Within LDA, a superlattice built from repeated rutile TiO2/HfO2 (101) bilayers (stacking: 2/1 cation planes, applied stress: none, space group: P21/c, reference axes: ideal rutile cell) (remark: the same calculation in r2SCAN+rVV10 missed its lab check; the rutile cell can't hold a distortion that may lower it; undoped rutile TiO2 comes out much too soft) is found to have a soft phonon frequency for polarization along a of 63 cm-1, a wavenumber of the soft transverse optical phonon polarised along b of 61 cm-1, a polar soft-mode frequency ω_SM along c of 63 cm-1, a fraction of the a-axis ionic permittivity due to the soft mode of 0.33, a proportion of the ionic dielectric response along b arising from the soft phonon of 0.42 and a proportion of the ionic dielectric response along c arising from the soft phonon of 0.53.